indium-doped silicon (Fd-3m) with a substitutional dopant concentration of 9.2×10²⁰ cm⁻³ (1.85 at.%), periodic dopants in the neutral charge state, lattice vectors of the r2SCAN-relaxed undoped host, spin-orbit effects omitted / LAK on r2SCAN geometries (remark: not checked against measurements; its carriers are neither clearly free nor bound) / band velocity relative to the undoped band's (corrected for the array's band folding, valence band, at the level that one hole per dopant would reach): 0.93 / retained unfolding weight (valence band, at the level for 1 hole per dopant): 62 % / share of the band on In (valence band, at the level that one hole per dopant would reach): 15 % / share of the band on the replaced atom before doping (valence band, at the level that one hole per dopant would reach): 1.9 %
SiGe (F-43m) with In on 6.25% of the Ge sites (1.5×10²¹ cm⁻³), ordered alloy, periodic array of neutral dopants, at the undoped r2SCAN lattice, no spin-orbit coupling / TASK on r2SCAN geometries (remark: not checked against measurements) / band velocity at the Fermi surface normalized to the undoped band's (corrected for the dopant array's band folding): 0.98 / Bloch spectral weight of the unfolded band at the Fermi level EF: 71 % / contribution of indium orbitals to the band on the Fermi surface (FS): 11 % / projected weight of the undoped band on the atom to be replaced, at the Fermi surface: 3.8 %
ZnO:Zr (P63mc, [Zr] = 1.2×10²¹ cm⁻³, 2.78% of Zn sites), periodic dopants in the neutral charge state, lattice vectors of the r2SCAN-relaxed undoped host, spin-orbit effects omitted / HSE06 on r2SCAN geometries (remark: not checked against measurements) / band velocity at the Fermi surface normalized to the undoped band's (corrected for the dopant array's band folding): 1.02 / Bloch spectral weight of the unfolded band at the Fermi level EF: 96 % / contribution of zirconium orbitals to the band on the Fermi surface (FS): 1.2 % / projected weight of the undoped band on the atom to be replaced, at the Fermi surface: 1.2 %
thallium-doped germanium (Fd-3m) with a substitutional dopant concentration of 6.8×10²⁰ cm⁻³ (1.56 at.%), periodic neutral impurities, r2SCAN lattice of the undoped host, spin-orbit coupling neglected, conduction band minimum taken at the L point / HSE06 on r2SCAN geometries (remark: not checked against measurements) / band velocity at the Fermi surface normalized to the undoped band's (corrected for the dopant array's band folding): 1 / Bloch spectral weight of the unfolded band at the Fermi level EF: 81 % / contribution of thallium orbitals to the band on the Fermi surface (FS): 5.5 % / projected weight of the undoped band on the atom to be replaced, at the Fermi surface: 1.6 %
ZnO:Al (P63mc, [Al] = 1.2×10²¹ cm⁻³, 2.78% of Zn sites), periodic dopants in the neutral charge state, lattice vectors of the r2SCAN-relaxed undoped host, spin-orbit effects omitted / LAK on r2SCAN geometries (remark: not checked against measurements) / band velocity at the Fermi surface normalized to the undoped band's (corrected for the dopant array's band folding): 1 / Bloch spectral weight of the unfolded band at the Fermi level EF: 99 % / contribution of aluminum orbitals to the band on the Fermi surface (FS): 0.6 % / projected weight of the undoped band on the atom to be replaced, at the Fermi surface: 1.2 %
beta-Ga2O3 (C2/m) containing 3.2×10²¹ germanium atoms per cubic centimeter in place of 8.33% of its gallium atoms, neutral dopants periodically arranged on Cs sites with 4-fold oxygen coordination, undoped lattice constants from r2SCAN, SOC omitted / TASK on r2SCAN geometries (remark: not checked against measurements; another form is close in energy, and other methods may prefer it) / band velocity at the Fermi surface normalized to the undoped band's (corrected for the dopant array's band folding): 1.06 / Bloch spectral weight of the unfolded band at the Fermi level EF: 75 % / contribution of germanium orbitals to the band on the Fermi surface (FS): 18 % / projected weight of the undoped band on the atom to be replaced, at the Fermi surface: 4.0 %
InP (F-43m) with Mg replacing 3.12% of the In atoms (6.1×10²⁰ cm⁻³), ordered neutral dopants, r2SCAN+rVV10 lattice parameters of the pristine host, spin-orbit coupling neglected / TASK on r2SCAN geometries (remark: not checked against measurements) / band velocity at the Fermi surface normalized to the undoped band's (corrected for the dopant array's band folding): 0.96 / Bloch spectral weight of the unfolded band at the Fermi level EF: 98 % / contribution of magnesium orbitals to the band on the Fermi surface (FS): 0.3 % / projected weight of the undoped band on the atom to be replaced, at the Fermi surface: 0.8 %
bulk SiGe (F-43m) in which Al substitutes for 6.25% of the Ge (N_Al = 1.5×10²¹ cm⁻³), atomically ordered alloy, neutral dopants on a regular lattice, r2SCAN cell of the dopant-free crystal, SOC off / LAK on r2SCAN geometries (remark: not checked against measurements) / band velocity at the Fermi surface normalized to the undoped band's (corrected for the dopant array's band folding): 0.98 / Bloch spectral weight of the unfolded band at the Fermi level EF: 83 % / contribution of aluminum orbitals to the band on the Fermi surface (FS): 5.2 % / projected weight of the undoped band on the atom to be replaced, at the Fermi surface: 3.6 %
3.0×10²¹ cm⁻³ Ge-doped SiC (polytype 4H, P63mc, C-site dopant fraction 6.25%), periodic supercell, dopant charge state q = 0, h site next to 4 Si, undoped r2SCAN cell parameters, site point group 3m, SOC not included / LAK on r2SCAN geometries (remark: not checked against measurements; another form is close in energy, and other methods may prefer it) / folding-corrected conduction band slope dE/dk relative to the undoped band's, at the energy one electron per dopant would fill up to: 0.97 / Bloch character of the unfolded conduction band at the filling level for one electron per dopant atom: 77 % / Ge contribution to the conduction band at the energy reached by filling it with one electron per dopant: 5.3 % / replaced-atom character of the undoped conduction band at the energy corresponding to a filling of one electron per dopant: 1.4 %
heavily doped InGaZnO4 (R3m) in which 1.4×10²¹ thallium atoms per cm³ replace 11.1% of the indium atoms, periodically doped crystal, Ga and Zn segregated by layer, neutral dopants, cell held at the pristine r2SCAN size and shape, no spin-orbit interaction / TASK on r2SCAN geometries (remark: not checked against measurements) / folding-corrected conduction band slope dE/dk relative to the undoped band's, at the energy one electron per dopant would fill up to: 0.82 / Bloch character of the unfolded conduction band at the filling level for one electron per dopant atom: 59 % / Tl contribution to the conduction band at the energy reached by filling it with one electron per dopant: 30 % / replaced-atom character of the undoped conduction band at the energy corresponding to a filling of one electron per dopant: 2.8 %
GaN (P63mc) with S on 2.78% of the N sites (1.2×10²¹ cm⁻³), periodic array of neutral dopants, at the undoped r2SCAN lattice, no spin-orbit coupling / LAK on r2SCAN geometries (remark: not checked against measurements) / band velocity at the Fermi surface normalized to the undoped band's (corrected for the dopant array's band folding): 0.99 / Bloch spectral weight of the unfolded band at the Fermi level EF: 96 % / contribution of sulfur orbitals to the band on the Fermi surface (FS): 0.8 % / projected weight of the undoped band on the atom to be replaced, at the Fermi surface: 1.7 %
phosphorus-doped Si3Ge (space group P-4m2) at a dopant concentration of 1.5×10²¹ cm⁻³ (12.5% of the germanium sites), atomically ordered alloy, neutral dopants on a regular lattice, r2SCAN cell of the dopant-free crystal, SOC off / LAK on r2SCAN geometries (remark: not checked against measurements) / band velocity at the Fermi surface normalized to the undoped band's (corrected for the dopant array's band folding): 0.98 / Bloch spectral weight of the unfolded band at the Fermi level EF: 94 % / contribution of phosphorus orbitals to the band on the Fermi surface (FS): 8.4 % / projected weight of the undoped band on the atom to be replaced, at the Fermi surface: 4.4 %
cubic SiC (3C, F-43m) with 6.25% of the carbon atoms replaced by boron (3.0×10²¹ cm⁻³), periodic dopants in the neutral charge state, lattice vectors of the r2SCAN-relaxed undoped host, spin-orbit effects omitted / TASK on r2SCAN geometries (remark: not checked against measurements; the mass is rough, as the band is strongly mixed) / band velocity at the Fermi surface normalized to the undoped band's (corrected for the dopant array's band folding): 1.01
R3m InGaZnO4 with Sc substituted for 6.25% of the In atoms (7.7×10²⁰ cm⁻³), periodically doped crystal, Ga and Zn segregated by layer, neutral dopants, cell held at the pristine r2SCAN size and shape, no spin-orbit interaction / r2SCAN meta-GGA (remark: not checked against measurements) / folding-corrected conduction band slope dE/dk relative to the undoped band's, at the energy one electron per dopant would fill up to: 1 / Bloch character of the unfolded conduction band at the filling level for one electron per dopant atom: 98 % / Sc contribution to the conduction band at the energy reached by filling it with one electron per dopant: 0.4 % / replaced-atom character of the undoped conduction band at the energy corresponding to a filling of one electron per dopant: 1.8 %
P6₃mc phase of ZnO with 2.08% of its zinc atoms replaced by indium (8.8×10²⁰ cm⁻³), periodic dopants in the neutral charge state, lattice vectors of the r2SCAN-relaxed undoped host, spin-orbit effects omitted / LAK on r2SCAN geometries (remark: not checked against measurements) / band velocity at the Fermi surface normalized to the undoped band's (corrected for the dopant array's band folding): 0.98 / Bloch spectral weight of the unfolded band at the Fermi level EF: 93 % / contribution of indium orbitals to the band on the Fermi surface (FS): 7.0 % / projected weight of the undoped band on the atom to be replaced, at the Fermi surface: 0.9 %
GaAs (F-43m) with Cd replacing 3.12% of the Ga atoms (6.9×10²⁰ cm⁻³), periodic dopants in the neutral charge state, lattice vectors of the r2SCAN-relaxed undoped host, spin-orbit effects omitted / HSE06 on r2SCAN geometries (remark: not checked against measurements) / band velocity at the Fermi surface normalized to the undoped band's (corrected for the dopant array's band folding): 0.99 / Bloch spectral weight of the unfolded band at the Fermi level EF: 88 % / contribution of cadmium orbitals to the band on the Fermi surface (FS): 3.5 % / projected weight of the undoped band on the atom to be replaced, at the Fermi surface: 0.9 %
P6₃mc phase of GaN with 2.08% of its gallium atoms replaced by zinc (9.2×10²⁰ cm⁻³), periodic dopants in the neutral charge state, lattice vectors of the r2SCAN-relaxed undoped host, spin-orbit effects omitted / r2SCAN meta-GGA (remark: not checked against measurements) / band velocity at the Fermi surface normalized to the undoped band's (corrected for the dopant array's band folding): 0.89 / Bloch spectral weight of the unfolded band at the Fermi level EF: 76 % / contribution of zinc orbitals to the band on the Fermi surface (FS): 5.8 % / projected weight of the undoped band on the atom to be replaced, at the Fermi surface: 0.5 %
Se-site-doped 2H-MoSe2 (P63/mmc) with an atomic ratio P/(Se + P) of 2.08% (6.7×10²⁰ cm⁻³), periodically doped bulk layered solid, neutral dopants, cell held at the pristine r2SCAN+rVV10 size and shape, no spin-orbit interaction / TASK on r2SCAN+rVV10 geometries (remark: not checked against measurements; the mass is rough, as the band is strongly mixed) / band velocity at the Fermi surface normalized to the undoped band's (corrected for the dopant array's band folding): 0.96
GaN (P63mc) with Mg on 2.78% of the Ga sites (1.2×10²¹ cm⁻³), periodic array of neutral dopants, at the undoped r2SCAN lattice, no spin-orbit coupling / r2SCAN meta-GGA (remark: not checked against measurements) / band velocity at the Fermi surface normalized to the undoped band's (corrected for the dopant array's band folding): 0.90 / Bloch spectral weight of the unfolded band at the Fermi level EF: 82 % / contribution of magnesium orbitals to the band on the Fermi surface (FS): 0.8 % / projected weight of the undoped band on the atom to be replaced, at the Fermi surface: 0.6 %
SnO2:Ti (P42/mnm, 3.12% of Sn sites, [Ti] = 8.6×10²⁰ cm⁻³), periodic dopants in the neutral charge state, lattice vectors of the r2SCAN-relaxed undoped host, spin-orbit effects omitted / LAK on r2SCAN geometries (remark: not checked against measurements) / folding-corrected conduction band slope dE/dk relative to the undoped band's, at the energy one electron per dopant would fill up to: 0.97 / Bloch character of the unfolded conduction band at the filling level for one electron per dopant atom: 91 % / Ti contribution to the conduction band at the energy reached by filling it with one electron per dopant: 3.9 % / replaced-atom character of the undoped conduction band at the energy corresponding to a filling of one electron per dopant: 1.8 %
4H-SiC (space group P6₃mc) with 0.781% of the Si atoms replaced by Te (3.8×10²⁰ cm⁻³), periodic supercell, dopant charge state q = 0, h site next to 4 C, undoped r2SCAN cell parameters, site point group 3m, SOC not included / LAK on r2SCAN geometries (remark: not checked against measurements; another form is close in energy, and other methods may prefer it) / folding-corrected conduction band slope dE/dk relative to the undoped band's, at the energy one electron per dopant would fill up to: 0.93 / Bloch character of the unfolded conduction band at the filling level for one electron per dopant atom: 89 % / Te contribution to the conduction band at the energy reached by filling it with one electron per dopant: 3.2 % / replaced-atom character of the undoped conduction band at the energy corresponding to a filling of one electron per dopant: 0.6 %
arsenic-doped silicon (Fd-3m) with a substitutional dopant concentration of 2.3×10²⁰ cm⁻³ (0.463 at.%), periodic dopants in the neutral charge state, lattice vectors of the r2SCAN-relaxed undoped host, spin-orbit effects omitted / r2SCAN meta-GGA (remark: not checked against measurements) / band velocity at the Fermi surface normalized to the undoped band's (corrected for the dopant array's band folding): 0.97 / Bloch spectral weight of the unfolded band at the Fermi level EF: 96 % / contribution of arsenic orbitals to the band on the Fermi surface (FS): 3.0 % / projected weight of the undoped band on the atom to be replaced, at the Fermi surface: 0.5 %
1.0×10²¹ cm⁻³ N-doped SiC (polytype 4H, P63mc, C-site dopant fraction 2.08%), ordered neutral k-site dopants, 4 Si neighbors, undoped-host lattice (r2SCAN), site sym. 3m, w/o SOC / HSE06 on r2SCAN geometries (remark: not checked against measurements; another form is close in energy, and other methods may prefer it) / band velocity at the Fermi surface normalized to the undoped band's (corrected for the dopant array's band folding): 1.03 / Bloch spectral weight of the unfolded band at the Fermi level EF: 98 % / contribution of nitrogen orbitals to the band on the Fermi surface (FS): 3.0 % / projected weight of the undoped band on the atom to be replaced, at the Fermi surface: 0.9 %
beta-Ga2O3 (C2/m) containing 3.2×10²¹ aluminum atoms per cubic centimeter in place of 8.33% of its gallium atoms, neutral dopants periodically arranged on Cs sites with 6-fold oxygen coordination, undoped lattice constants from r2SCAN, SOC omitted / TASK on r2SCAN geometries (remark: not checked against measurements; another form is close in energy, and other methods may prefer it) / folding-corrected conduction band slope dE/dk relative to the undoped band's, at the energy one electron per dopant would fill up to: 0.98 / Bloch character of the unfolded conduction band at the filling level for one electron per dopant atom: 98 % / Al contribution to the conduction band at the energy reached by filling it with one electron per dopant: 0.8 % / replaced-atom character of the undoped conduction band at the energy corresponding to a filling of one electron per dopant: 4.1 %
β-Ga2O3 (C2/m) with Sb on 4.17% of the Ga sites (1.6×10²¹ cm⁻³), periodic array of neutral dopants, site beside 6 O, at the undoped r2SCAN lattice, site symmetry m, no spin-orbit coupling / r2SCAN meta-GGA (remark: not checked against measurements; another form is close in energy, and other methods may prefer it) / folding-corrected conduction band slope dE/dk relative to the undoped band's, at the energy one electron per dopant would fill up to: 0.94 / Bloch character of the unfolded conduction band at the filling level for one electron per dopant atom: 81 % / Sb contribution to the conduction band at the energy reached by filling it with one electron per dopant: 3.5 % / replaced-atom character of the undoped conduction band at the energy corresponding to a filling of one electron per dopant: 2.0 %
heavily doped InGaZnO4 (R3m) in which 1.4×10²¹ zirconium atoms per cm³ replace 11.1% of the zinc atoms, periodically doped crystal, Ga and Zn segregated by layer, neutral dopants, cell held at the pristine r2SCAN size and shape, no spin-orbit interaction / HSE06 on r2SCAN geometries (remark: not checked against measurements) / band velocity at the Fermi surface normalized to the undoped band's (corrected for the dopant array's band folding): 1.03 / Bloch spectral weight of the unfolded band at the Fermi level EF: 96 % / contribution of zirconium orbitals to the band on the Fermi surface (FS): 1.0 % / projected weight of the undoped band on the atom to be replaced, at the Fermi surface: 1.2 %
Si3Ge (P-4m2) doped with 3.8×10²⁰ cm⁻³ phosphorus (3.12% of the Ge sites), atomically ordered alloy, neutral dopants on a regular lattice, r2SCAN cell of the dopant-free crystal, SOC off / r2SCAN meta-GGA (remark: not checked against measurements) / band velocity at the Fermi surface normalized to the undoped band's (corrected for the dopant array's band folding): 0.99 / Bloch spectral weight of the unfolded band at the Fermi level EF: 92 % / contribution of phosphorus orbitals to the band on the Fermi surface (FS): 4.6 % / projected weight of the undoped band on the atom to be replaced, at the Fermi surface: 1.3 %
ZnO:B (P63mc, [B] = 1.2×10²¹ cm⁻³, 2.78% of Zn sites), periodic dopants in the neutral charge state, lattice vectors of the r2SCAN-relaxed undoped host, spin-orbit effects omitted / HSE06 on r2SCAN geometries (remark: not checked against measurements) / band velocity at the Fermi surface normalized to the undoped band's (corrected for the dopant array's band folding): 1 / Bloch spectral weight of the unfolded band at the Fermi level EF: 94 % / contribution of boron orbitals to the band on the Fermi surface (FS): 0.6 % / projected weight of the undoped band on the atom to be replaced, at the Fermi surface: 1.3 %
bulk InAs (F-43m) in which Si substitutes for 6.25% of the In (N_Si = 1.1×10²¹ cm⁻³), ordered neutral dopants, r2SCAN+rVV10 lattice parameters of the pristine host, spin-orbit coupling neglected / TASK on r2SCAN geometries (remark: not checked against measurements) / band velocity at the Fermi surface normalized to the undoped band's (corrected for the dopant array's band folding): 0.97 / Bloch spectral weight of the unfolded band at the Fermi level EF: 87 % / contribution of silicon orbitals to the band on the Fermi surface (FS): 6.0 % / projected weight of the undoped band on the atom to be replaced, at the Fermi surface: 3.2 %
3.0×10²¹ cm⁻³ Ge-doped SiC (polytype 4H, P63mc, Si-site dopant fraction 6.25%), periodic supercell, dopant charge state q = 0, h site next to 4 C, undoped r2SCAN cell parameters, site point group 3m, SOC not included / TASK on r2SCAN geometries (remark: not checked against measurements; another form is close in energy, and other methods may prefer it) / folding-corrected conduction band slope dE/dk relative to the undoped band's, at the energy one electron per dopant would fill up to: 0.97 / Bloch character of the unfolded conduction band at the filling level for one electron per dopant atom: 98 % / Ge contribution to the conduction band at the energy reached by filling it with one electron per dopant: 3.2 % / replaced-atom character of the undoped conduction band at the energy corresponding to a filling of one electron per dopant: 4.6 %
heavily doped InGaZnO4 (R3m) in which 3.1×10²¹ silicon atoms per cm³ replace 25% of the zinc atoms, periodically doped crystal, Ga and Zn segregated by layer, neutral dopants, cell held at the pristine r2SCAN size and shape, no spin-orbit interaction / LAK on r2SCAN geometries (remark: not checked against measurements) / band velocity at the Fermi surface normalized to the undoped band's (corrected for the dopant array's band folding): 0.91 / Bloch spectral weight of the unfolded band at the Fermi level EF: 79 % / contribution of silicon orbitals to the band on the Fermi surface (FS): 1.5 % / projected weight of the undoped band on the atom to be replaced, at the Fermi surface: 2.0 %
R3m InGaZnO4 with Ge substituted for 6.25% of the Ga atoms (7.7×10²⁰ cm⁻³), periodically doped crystal, Ga and Zn segregated by layer, neutral dopants, cell held at the pristine r2SCAN size and shape, no spin-orbit interaction / LAK on r2SCAN geometries (remark: not checked against measurements) / band velocity at the Fermi surface normalized to the undoped band's (corrected for the dopant array's band folding): 1.01 / Bloch spectral weight of the unfolded band at the Fermi level EF: 98 % / contribution of germanium orbitals to the band on the Fermi surface (FS): 2.1 % / projected weight of the undoped band on the atom to be replaced, at the Fermi surface: 1.0 %